Task: estimate the DD-RSH-CAM result for Si-site Be in α-quartz silica (remark: this charge state isn't settled).
Answer: off-center displacement of Be (charge state +2) 0.95 Å